{"formula": "4H-SiC", "case": "point defect Re_Si, 4H polytype, charge 0, spin 1/2, on the hexagonal site of Si, about Cs symmetry, nucleus: C with 3 Si at 1.86 to 1.87 Å and 1 Re at 2.01 Å, 2.01 Å from the atom with the most spin", "xc": "DD-PBE0 on HSE06 geometries", "remark": "a mean over unlike nuclei or directions", "¹³C isotropic hyperfine parameter a_iso [MHz]": -10.8, "dipolar ¹³C hyperfine coupling constant T (A∥ = a_iso + 2T) [MHz]": 2.90, "net spin within the atom's Voronoi cell [electrons]": 0.035}